Simulation summary

monoclinic HfO2 [P21/c], vanadium (V, which isn't a vacancy) on Hf's site, net spin 0 μB at charge +1 and 1 μB at charge 0 by DFT-HSE06 (remark: such values missed their lab check) => relaxation energy (charge +1, from the geometry of charge 0) 0.99 eV, Huang Rhys factor (charge +1, from the geometry of charge 0) 29, effective phonon energy (charge +1, along the +1/0 configuration coordinate) 28 meV, relaxation energy (charge 0, from the geometry of charge +1) 1.22 eV, Huang Rhys factor (charge 0, from the geometry of charge +1) 38, effective phonon energy (charge 0, along the +1/0 configuration coordinate) 27 meV